Relaxed structures from a DFT study of interstitial Ni at the Ga core of the 90° Shockley partial in GaP (F-43m)

They can include metastable forms and reference structures, such as a clean host or a free molecule. Learned potentials proposed many of the starting structures, and made any amorphous part.

The defect in the dipole's cell (Ga288NiP288, charge -2), relaxed in r2SCAN:
577
Lattice="18.8726 -18.9398 0.0166 21.1277 18.9398 -0.0294 0 0 15.4207" pbc="T T T"
P 19.654 -16.175 0.034
Ga 21.855 -15.377 0.031
P 15.079 -13.014 0.024
P 21.76 -13.014 0.019
Ga 17.309 -12.222 0.023
Ga 23.957 -12.191 0.01
P 10.561 -9.864 0.026
P 17.279 -9.854 0.014
P 23.928 -9.842 0.004
Ga 12.803 -9.057 0.006
Ga 19.51 -9.07 0.011
P 19.544 -6.705 0.004
Ga 28.382 -5.961 0.008
Ga 8.248 -5.909 0.021
Ga 15.095 -5.896 0.001
Ga 21.774 -5.915 -0.001
P 8.151 -3.557 0.025
P 28.444 -3.598 -0.005
P 34.833 -3.635 0
Ga 3.657 -2.762 0.03
P 36.759 -0.418 -0.008
P 34.092 2.711 0.022
P 7.36 2.768 -0.005
P 20.343 2.763 -0.008
P 13.867 2.948 -0.002
Ga 22.587 3.557 -0.013
Ga 36.314 3.559 0.01
Ga 16.047 3.652 0.007
P 22.689 5.919 -0.004
P 29.438 5.856 0.02
P 16.1 5.988 0.001
Ga 18.302 6.747 -0.002
Ga 24.932 6.691 -0.001
Ga 31.684 6.679 0.004
P 11.675 9.06 -0.01
P 18.306 9.096 0.003
P 24.955 9.058 0.001
Ga 13.884 9.828 0.018
Ga 27.19 9.845 0.008
Ga 20.516 9.875 -0.001
P 13.853 12.169 0.048
P 20.468 12.231 0.001
P 27.152 12.212 -0.001
Ga 16.05 12.961 -0.004
Ga 22.682 13.016 -0.001
P 22.571 15.375 -0.001
Ga 18.126 16.154 -0.003
P 3.314 -0.406 0.095
Ga 1.08 0.4 0.056
Ga 7.546 0.383 0.058
Ga 13.323 0.669 0.099
Ga 29.435 3.462 0.053
Ga 30.67 -2.892 0.176
P 31.278 -0.602 0.696
Ga 10.99 0.587 1.446
P 33.312 -0.591 1.686
P 11.78 -3.467 1.815
P 27.675 -0.464 1.809
P 18.434 -13.012 1.948
P 25.052 -12.985 1.924
Ga 20.652 -12.225 1.945
P 13.912 -9.87 1.94
P 20.617 -9.864 1.936
P 27.222 -9.858 1.923
Ga 16.155 -9.069 1.942
Ga 22.832 -9.071 1.934
Ga 29.443 -9.133 1.928
P 29.43 -6.804 1.928
P 16.194 -6.694 1.938
P 22.857 -6.714 1.926
P 9.447 -6.644 1.944
Ga 18.442 -5.912 1.932
Ga 25.077 -5.94 1.92
Ga 11.713 -5.845 1.888
P 25.165 -3.579 1.907
P 18.567 -3.546 1.93
Ga 33.749 -2.911 1.941
Ga 27.383 -2.824 1.913
Ga 14.109 -2.677 1.89
Ga 20.818 -2.749 1.916
P 21.142 -0.396 1.896
P 14.539 -0.336 1.89
Ga 16.771 0.412 1.914
Ga 23.416 0.399 1.851
Ga 37.761 0.407 1.933
P 4.085 2.762 1.939
P 17.057 2.772 1.928
P 23.708 2.753 1.903
P 10.544 2.866 1.898
Ga 32.841 3.419 1.938
Ga 25.996 3.504 1.909
Ga 6.258 3.607 1.901
Ga 19.272 3.562 1.927
Ga 12.73 3.672 1.902
P 32.798 5.831 1.928
P 19.369 5.926 1.928
P 26.063 5.884 1.919
P 12.772 6 1.93
Ga 8.377 6.746 1.89
Ga 14.988 6.729 1.93
Ga 21.592 6.714 1.928
P 14.988 9.069 1.944
P 21.617 9.078 1.931
P 28.337 9.057 1.936
Ga 17.191 9.859 1.934
Ga 23.844 9.865 1.93
P 17.144 12.21 1.939
P 23.81 12.232 1.931
Ga 19.343 13.006 1.93
Ga 26.038 13.034 1.932
P 19.23 15.363 1.928
Ga 21.422 16.166 1.923
P 21.115 18.529 1.932
P 16.332 -16.172 1.959
Ga 18.546 -15.372 1.96
Ga 13.916 -12.26 1.951
Ga 9.441 -9.039 1.958
Ga 31.629 -6.056 2.02
P 4.82 -3.539 1.965
Ga 7.051 -2.696 1.988
Ga 4.442 0.403 2.008
P 30.49 2.65 2.03
Ga 28.319 6.664 1.954
P 31.59 -3.727 2.125
P 6.717 -0.339 2.117
Ga 29.838 0.351 2.274
P 11.353 -0.374 3.571
Ga 26.625 0.345 3.742
P 12.818 -6.647 3.844
P 28.327 -3.768 3.829
P 21.889 -3.559 3.841
Ga 24.119 -2.773 3.836
Ga 10.75 -2.671 3.778
P 24.397 -0.416 3.812
P 36.604 -0.414 3.796
Ga 20.065 0.404 3.842
Ga 34.307 0.376 3.797
P 13.758 2.782 3.823
P 20.361 2.761 3.847
Ga 22.609 3.548 3.84
Ga 36.299 3.543 3.846
Ga 15.968 3.559 3.849
Ga 9.477 3.691 3.826
P 22.707 5.918 3.847
P 9.47 6.019 3.823
Ga 24.952 6.699 3.849
Ga 18.11 16.17 3.849
P 19.654 -16.177 3.886
Ga 21.86 -15.381 3.884
P 15.073 -13.029 3.875
P 21.751 -13.023 3.874
Ga 17.304 -12.232 3.873
Ga 23.955 -12.233 3.866
P 10.563 -9.873 3.879
P 17.279 -9.865 3.866
P 23.911 -9.881 3.861
Ga 19.509 -9.078 3.863
Ga 26.118 -9.112 3.855
Ga 12.798 -9.039 3.864
P 26.114 -6.774 3.852
P 19.545 -6.714 3.855
Ga 28.334 -6.084 3.854
Ga 15.078 -5.866 3.859
Ga 21.771 -5.919 3.851
Ga 8.337 -5.784 3.879
P 34.82 -3.604 3.9
P 15.173 -3.489 3.857
P 8.355 -3.367 3.882
Ga 3.626 -2.77 3.88
Ga 17.466 -2.732 3.853
P 3.287 -0.41 3.885
P 17.796 -0.381 3.872
Ga 1.057 0.398 3.875
Ga 13.555 0.411 3.873
P 27.088 2.693 3.856
P 34.055 2.732 3.852
P 7.289 2.893 3.858
P 16.053 5.919 3.859
P 29.431 5.855 3.903
Ga 18.265 6.707 3.855
Ga 31.685 6.667 3.863
Ga 11.681 6.752 3.854
P 11.67 9.082 3.854
P 18.283 9.066 3.862
P 24.983 9.078 3.852
Ga 13.888 9.814 3.88
Ga 20.496 9.859 3.858
Ga 27.223 9.889 3.861
P 13.862 12.144 3.914
P 20.451 12.219 3.861
P 27.22 12.28 3.853
Ga 16.038 12.982 3.874
Ga 22.665 13.008 3.855
P 22.546 15.367 3.854
Ga 30.451 -2.913 4.037
Ga 29.415 3.463 3.957
Ga 7.733 0.585 4.094
P 29.896 -0.605 4.465
Ga 9.944 0.58 5.165
P 27.842 -0.614 5.502
P 10.532 2.82 5.71
P 16.3 -16.179 5.81
Ga 18.524 -15.387 5.81
P 18.422 -13.022 5.805
P 25.044 -12.986 5.81
Ga 13.952 -12.223 5.804
Ga 20.642 -12.236 5.802
P 20.606 -9.874 5.794
P 27.219 -9.864 5.788
P 13.932 -9.849 5.787
Ga 16.168 -9.058 5.79
Ga 22.821 -9.083 5.787
Ga 29.436 -9.119 5.799
Ga 9.445 -9.043 5.807
P 29.417 -6.792 5.802
P 16.204 -6.689 5.777
P 22.84 -6.727 5.782
P 9.451 -6.644 5.804
Ga 25.058 -5.965 5.782
Ga 31.62 -6.028 5.846
Ga 18.449 -5.911 5.78
Ga 11.709 -5.829 5.787
P 4.801 -3.561 5.795
P 25.131 -3.611 5.77
P 18.575 -3.55 5.769
P 11.763 -3.435 5.786
Ga 27.352 -2.921 5.756
Ga 20.824 -2.754 5.771
Ga 33.698 -2.805 5.819
Ga 7.017 -2.702 5.791
Ga 14.087 -2.677 5.816
P 21.138 -0.401 5.764
P 33.431 -0.446 5.776
Ga 4.296 0.394 5.83
Ga 16.699 0.409 5.818
Ga 23.381 0.4 5.761
Ga 37.69 0.392 5.764
P 4.069 2.763 5.801
P 17.037 2.763 5.78
P 23.697 2.754 5.772
Ga 19.265 3.55 5.771
Ga 25.974 3.522 5.771
Ga 32.924 3.536 5.817
Ga 6.245 3.608 5.805
Ga 12.732 3.586 5.757
P 12.76 5.939 5.767
P 19.365 5.915 5.779
P 26.058 5.897 5.781
P 32.851 5.908 5.789
Ga 8.374 6.738 5.765
Ga 14.969 6.708 5.79
Ga 21.591 6.703 5.775
Ga 28.312 6.68 5.818
P 14.978 9.055 5.808
P 21.615 9.068 5.78
P 28.336 9.068 5.794
Ga 17.18 9.854 5.79
Ga 23.843 9.853 5.779
P 17.136 12.208 5.801
P 23.804 12.219 5.777
Ga 19.333 13.017 5.786
Ga 26.03 13.019 5.775
P 19.218 15.377 5.785
Ga 21.413 16.176 5.779
P 21.095 18.538 5.764
P 31.573 -3.701 5.905
P 6.486 -0.384 5.852
P 14.411 -0.326 5.916
P 30.697 2.704 5.865
Ga 31.259 0.39 6.08
P 9.786 -0.392 7.353
Ga 10.4 -2.682 7.622
P 24.532 -0.415 7.628
Ga 26.893 0.338 7.568
P 19.643 -16.18 7.74
Ga 21.846 -15.385 7.741
P 15.076 -13.02 7.737
P 21.75 -13.024 7.732
Ga 17.303 -12.225 7.734
Ga 23.946 -12.206 7.726
P 10.563 -9.868 7.738
P 17.276 -9.856 7.724
P 23.909 -9.862 7.72
Ga 12.805 -9.062 7.717
Ga 19.506 -9.072 7.721
Ga 26.125 -9.11 7.721
P 26.118 -6.77 7.715
P 12.845 -6.684 7.69
P 19.54 -6.707 7.714
Ga 28.323 -6.024 7.727
Ga 8.264 -5.888 7.732
Ga 15.1 -5.899 7.711
Ga 21.769 -5.917 7.711
P 28.363 -3.706 7.711
P 21.889 -3.554 7.702
P 8.173 -3.527 7.728
P 15.226 -3.537 7.702
Ga 3.651 -2.762 7.733
Ga 17.497 -2.753 7.704
Ga 24.122 -2.754 7.695
P 17.838 -0.404 7.698
P 36.676 -0.41 7.716
Ga 1.05 0.393 7.739
Ga 20.07 0.402 7.686
P 27.135 2.703 7.668
P 34.072 2.714 7.735
P 7.343 2.774 7.71
P 20.35 2.759 7.7
P 13.831 2.894 7.702
Ga 36.291 3.549 7.722
Ga 9.507 3.621 7.656
Ga 16.021 3.618 7.708
Ga 22.596 3.552 7.698
P 29.447 5.837 7.735
P 22.695 5.916 7.705
P 9.474 5.961 7.681
P 16.082 5.96 7.715
Ga 11.682 6.718 7.694
Ga 18.287 6.732 7.707
Ga 24.939 6.689 7.709
Ga 31.687 6.672 7.724
P 11.67 9.054 7.699
P 18.297 9.084 7.714
P 24.962 9.06 7.71
Ga 13.873 9.839 7.734
Ga 20.508 9.871 7.707
Ga 27.199 9.852 7.722
P 20.461 12.23 7.708
P 27.165 12.223 7.71
Ga 16.021 13.003 7.724
Ga 22.676 13.017 7.705
P 22.564 15.376 7.701
Ga 18.091 16.172 7.714
P 34.79 -3.588 7.752
Ga 30.534 -2.865 7.83
P 30.196 -0.6 7.819
P 3.295 -0.407 7.78
Ga 34.402 0.334 7.801
Ga 7.592 0.391 7.754
Ga 29.448 3.429 7.771
P 13.835 12.184 7.767
Ga 13.411 0.593 7.901
Ga 11.189 0.565 8.938
P 11.774 -3.451 9.497
P 10.582 2.796 9.548
P 25.055 -12.988 9.64
P 20.61 -9.868 9.649
P 27.232 -9.889 9.642
Ga 22.824 -9.077 9.649
Ga 29.446 -9.131 9.641
P 29.431 -6.804 9.637
P 22.845 -6.72 9.641
Ga 18.441 -5.913 9.644
Ga 25.062 -5.947 9.637
Ga 11.712 -5.833 9.584
P 25.147 -3.591 9.626
P 18.567 -3.548 9.644
Ga 20.818 -2.75 9.629
Ga 27.361 -2.824 9.62
Ga 14.121 -2.69 9.609
P 27.661 -0.476 9.609
P 21.142 -0.397 9.61
Ga 16.833 0.403 9.646
Ga 23.41 0.392 9.558
Ga 37.76 0.398 9.631
P 23.712 2.748 9.615
P 4.083 2.76 9.65
P 17.057 2.767 9.632
Ga 26.004 3.497 9.614
Ga 6.255 3.607 9.62
Ga 19.272 3.56 9.63
Ga 12.735 3.672 9.613
P 32.805 5.828 9.647
P 19.371 5.923 9.633
P 26.067 5.879 9.629
P 12.773 5.999 9.637
Ga 8.397 6.705 9.627
Ga 14.986 6.731 9.642
Ga 21.592 6.714 9.632
P 28.341 9.049 9.648
P 21.618 9.078 9.635
Ga 17.186 9.864 9.64
Ga 23.845 9.866 9.635
P 17.14 12.215 9.641
P 23.81 12.233 9.635
Ga 19.338 13.013 9.636
Ga 26.038 13.034 9.639
P 19.226 15.367 9.63
Ga 21.418 16.167 9.626
P 21.117 18.528 9.628
P 16.325 -16.176 9.668
Ga 18.535 -15.376 9.667
P 18.431 -13.014 9.659
Ga 13.917 -12.259 9.665
Ga 20.647 -12.229 9.656
P 13.914 -9.87 9.653
Ga 16.155 -9.069 9.654
Ga 9.443 -9.039 9.667
P 16.194 -6.695 9.651
P 9.45 -6.641 9.654
Ga 31.607 -5.96 9.715
P 4.819 -3.54 9.668
Ga 7.051 -2.704 9.694
Ga 33.726 -2.712 9.683
P 14.633 -0.37 9.665
P 33.241 -0.433 9.672
Ga 4.428 0.401 9.691
P 30.533 2.619 9.744
Ga 32.863 3.411 9.672
Ga 28.327 6.65 9.665
P 14.985 9.073 9.653
P 31.571 -3.618 9.783
P 6.706 -0.349 9.783
Ga 29.973 0.286 9.925
P 11.342 -0.39 11.137
Ga 34.477 0.359 11.442
P 12.812 -6.639 11.549
P 28.33 -3.77 11.536
Ga 24.111 -2.774 11.549
Ga 10.76 -2.669 11.478
P 24.362 -0.417 11.54
Ga 26.571 0.36 11.456
P 13.765 2.786 11.53
Ga 9.549 3.545 11.547
Ga 22.605 3.553 11.543
P 9.502 5.919 11.545
P 19.653 -16.177 11.593
Ga 21.857 -15.381 11.594
P 15.084 -13.018 11.588
P 21.752 -13.024 11.584
Ga 17.31 -12.225 11.585
Ga 23.957 -12.235 11.579
P 10.561 -9.875 11.59
P 17.282 -9.86 11.578
P 23.914 -9.883 11.572
Ga 19.509 -9.074 11.575
Ga 26.125 -9.12 11.563
Ga 12.794 -9.033 11.571
P 26.118 -6.781 11.561
P 19.543 -6.712 11.57
Ga 28.337 -6.083 11.56
Ga 15.076 -5.871 11.575
Ga 21.768 -5.918 11.566
Ga 8.335 -5.783 11.588
P 21.883 -3.559 11.559
P 34.834 -3.595 11.576
P 15.172 -3.5 11.579
P 8.356 -3.367 11.589
Ga 3.628 -2.772 11.586
Ga 17.466 -2.734 11.568
P 3.295 -0.412 11.581
P 17.832 -0.387 11.602
P 36.734 -0.405 11.571
Ga 1.07 0.399 11.569
Ga 13.525 0.409 11.577
Ga 20.083 0.406 11.561
P 27.084 2.692 11.572
P 34.093 2.724 11.583
P 20.36 2.764 11.554
P 7.304 2.887 11.572
Ga 15.972 3.557 11.555
Ga 36.308 3.556 11.563
P 29.438 5.827 11.617
P 16.059 5.92 11.565
P 22.706 5.921 11.554
Ga 18.27 6.707 11.56
Ga 24.95 6.704 11.551
Ga 31.686 6.663 11.571
Ga 11.683 6.75 11.563
P 11.67 9.082 11.563
P 18.289 9.065 11.562
P 24.982 9.081 11.558
Ga 13.883 9.842 11.579
Ga 20.499 9.86 11.562
Ga 27.223 9.889 11.566
P 13.855 12.18 11.597
P 20.455 12.219 11.562
P 27.219 12.28 11.561
Ga 16.041 13 11.571
Ga 22.667 13.008 11.56
P 22.549 15.367 11.556
Ga 18.128 16.175 11.562
Ga 30.452 -2.905 11.742
Ga 29.43 3.419 11.658
Ga 7.631 0.569 11.775
P 29.912 -0.61 12.286
Ga 9.851 0.444 12.7
P 27.834 -0.605 13.192
Ga 27.361 -2.908 13.446
P 33.503 -0.442 13.419
P 16.322 -16.174 13.526
Ga 18.538 -15.378 13.524
P 18.431 -13.015 13.516
P 25.053 -12.987 13.518
Ga 13.952 -12.22 13.511
Ga 20.649 -12.23 13.512
P 20.612 -9.868 13.505
P 27.232 -9.876 13.488
P 13.929 -9.845 13.497
Ga 16.167 -9.059 13.502
Ga 22.827 -9.077 13.496
Ga 29.443 -9.113 13.509
Ga 9.442 -9.04 13.514
P 29.436 -6.779 13.508
P 16.202 -6.692 13.492
P 22.849 -6.722 13.493
P 9.447 -6.644 13.514
Ga 25.069 -5.961 13.487
Ga 18.446 -5.912 13.494
Ga 11.705 -5.82 13.493
P 4.799 -3.563 13.505
P 18.571 -3.551 13.486
P 25.144 -3.608 13.48
P 11.751 -3.429 13.505
Ga 20.818 -2.753 13.485
Ga 33.748 -2.807 13.496
Ga 7.021 -2.713 13.503
Ga 14.076 -2.668 13.527
P 21.129 -0.399 13.493
Ga 4.274 0.393 13.543
Ga 16.698 0.415 13.518
Ga 23.357 0.413 13.473
Ga 37.804 0.407 13.481
P 4.072 2.764 13.51
P 10.664 2.785 13.5
P 17.038 2.771 13.492
P 23.687 2.764 13.481
Ga 25.961 3.541 13.466
Ga 32.948 3.53 13.515
Ga 6.253 3.604 13.52
Ga 19.264 3.554 13.479
Ga 12.798 3.667 13.467
P 19.367 5.92 13.487
P 26.051 5.909 13.488
P 32.85 5.903 13.502
P 12.794 6 13.477
Ga 8.394 6.716 13.461
Ga 14.998 6.745 13.493
Ga 21.591 6.706 13.482
Ga 28.31 6.68 13.514
P 14.993 9.086 13.503
P 21.615 9.07 13.488
P 28.334 9.068 13.5
Ga 17.199 9.86 13.491
Ga 23.842 9.854 13.486
P 17.155 12.206 13.489
P 23.802 12.219 13.486
Ga 19.35 13.014 13.493
Ga 26.027 13.017 13.484
P 19.243 15.37 13.489
Ga 21.435 16.174 13.491
P 21.173 18.541 13.494
Ga 31.641 -6.021 13.552
P 31.612 -3.684 13.607
P 6.457 -0.396 13.569
P 14.414 -0.318 13.604
P 30.71 2.683 13.609
Ga 31.335 0.379 13.873
Ni 11.152 0.894 14.53
P 9.695 -0.523 15.195
Ga 26.844 0.377 15.241
P 24.53 -0.409 15.323
Ga 34.542 0.359 15.332
Ga 26.147 -9.077 15.413
P 12.839 -6.678 15.402
P 26.164 -6.723 15.416
P 21.895 -3.55 15.412
P 15.219 -3.532 15.412
Ga 24.129 -2.757 15.398
Ga 10.39 -2.749 15.386
Ga 17.489 -2.749 15.415
P 17.818 -0.399 15.412
Ga 20.051 0.408 15.405
P 27.12 2.726 15.367
Ga 9.528 3.625 15.366
P 9.477 5.97 15.393
Ga 11.687 6.726 15.406
